Simulation summary

Within harmonic transition-state theory on optB88-vdW//rev-vdW-DF2, the reaction Cu(CF3C(O)CC(CF3)O)(cod)* → Cu(cod)* + CF3C(O)CC(CF3)O* on Al/Cu-terminated η2-CuAl(001) (axes b < c < a) (cod: 1,5-cyclooctadiene) (remark: the same calculation in rev-vdW-DF2 missed its lab check on barriers) is found to have a log10 of the forward rate constant in s⁻¹ at 200 °C of 10.2, a log10 of the forward rate constant in s⁻¹ at 300 °C of 10.6, a log10 of the forward rate constant in s⁻¹ at 400 °C of 11.0 and a log10 of the backward rate constant in site⁻¹ s⁻¹ at 300 °C and unit coverages of 4.5.
the reaction Cu(hfac)(cod)* + H* → Cu(cod)* + Hhfac* on Al/Cu-terminated θ-CuAl2(101) (Hhfac: hexafluoroacetylacetone (enol), cod: 1,5-cyclooctadiene, hfac: hexafluoroacetylacetonate) was studied in harmonic transition-state theory on optB88-vdW//rev-vdW-DF2 (remark: the same calculation in rev-vdW-DF2 missed its lab check on barriers; the saddle is only one stage's, and another may be higher; a lower path, on which other bonds change too, may exist; a much lower path may exist; DFT didn't follow the whole path), where its log10 of the forward reaction rate per site in s⁻¹ at unit coverages and 200 °C equals -11.7, its log10 of the forward reaction rate per site in s⁻¹ at unit coverages and 300 °C equals -7.5, its log10 of the forward reaction rate per site in s⁻¹ at unit coverages and 400 °C equals -4.5 and its log10 of the backward rate constant in site⁻¹ s⁻¹ at 300 °C and unit coverages equals -5.3.